compound, symmetry, case, theory, result
trigonal ZnCd2Mg3S6, P3m1, "neutral H in an interstitial position, 48-atom cell, μ_i = μ_i(pure element)", PBEsol, E_f 2.07 eV
monoclinic Sc7Y3, C2/m, "(110) slab, 9.0 Å thick layer", HSE06, average DOS within approximately ±0.2 eV of the Fermi level 1.357 states/eV per atom
monoclinic ZnMgSi2O6, C2/c, "(001) slab, 7.4 Å thick layer", PBEsol, surface energy σ 1.40 J/m²
LaYBiTe, R3m, "Se substituting for Te, 1 in 7", r2SCAN+D3(BJ), substitution energy -0.64 eV